Computed values

TaAg2Al3 [P4mm]
functional: EAM (force field)
remark: doubtful: it relaxed to a cell whose proportions differ from the given one's by over 8%
V/N: 17.2 Å³/atom

ordered Cs1.5Rb0.5NaP [P3m1]
functional: PET-OMAD-S (machine-learned potential)
lowest optical phonon frequency at Γ (imaginary shown as negative): 41.44 1/cm

BeZn4S5 [I-4m2], (001) biaxial strain, ε = +1.2%
functional: r2SCAN+D3(BJ)
calculated direct gap Eg,dir: 3.083 eV

La6Te4SO [C2/m]
functional: MACE-MPA-0 (machine-learned potential)
transverse elastic wave velocity in the polycrystal: 2.033 km/s
Debye temperature ΘD from the average sound velocity: 219.5 K

HfTa2N [P4/nmm], under 6 GPa
functional: DFT (PBEsol)
V/N: 14.5 Å³/atom

Hf3AuCu2 [P4/mmm]
functional: vdW-DF-cx
remark: doubtful: it includes the strain energy of another functional's geometry
formation energy per atom: -0.21 eV per atom

Ga4Al2Sb3P3 [P3m1]
functional: HISS
me*: 0.20 m_e

TaMoAs2 [Imm2], under biaxial strain of +2% in the (100) plane, other dimensions fixed
functional: DFT (LDA)
average DOS within approximately ±0.2 eV of the Fermi level: 0.383 states/eV per atom
average vF: 4.485 10⁵ m/s
E_strained − E_unstrained: 17.18 meV atom⁻¹
average in-plane normal stress (+ tensile, − compressive): 8.202 GPa

TiSSe [P3m1]
functional: r2SCAN+rVV10
average DOS within approximately ±0.4 eV of the Fermi level: 0.400 states/eV per atom

BaTiF6 [Cmme], in the BaZrF6 lattice
functional: DFT (r2SCAN)
remark: without LO-TO splitting
ω_max(Γ): 542 1/cm

YCuOTe [P4/nmm]
functional: DFT (PBEsol)
remark: doubtful
mh* (harmonic average over directions): 0.394 m_e

ZnGa2SeSTe2 [P1], (100) biaxial strain, ε = -2%
functional: DD-PBE0
calculated direct gap Eg,dir: 2.054 eV

Li2RhO2F [P-3m1]
functional: r2SCAN+D3(BJ)
remark: without LO-TO splitting
ω_max(Γ): 604 1/cm

Hf2InN [R-3m]
functional: DFT (PBEsol)
V/N: 16.4 Å³/atom

KY2NbO6 [R3]
functional: DFT (PBEsol)
formation energy per atom: -3.05 eV per atom

Pt2ZnGa2 [P-3m1]
functional: rev-vdW-DF2
formation energy per atom: -0.54 eV per atom